Calculated properties

Calculations on the Shockley partial with its Burgers vector at 90° to the dislocation line in cubic ZnTe (space group F-43m, cubic) (Burgers vector 1/6⟨112⟩, line along ⟨110⟩, glide plane (111), core structure: glide set, unreconstructed, dipole array with cores 20 Å apart) with DFT (r2SCAN) (remark: not checked against measurements) yield a d_min(Zn-Te) at the Zn core of 2.53 angstrom and a maximum Zn–Te bond length at the Zn core of 2.82 angstrom.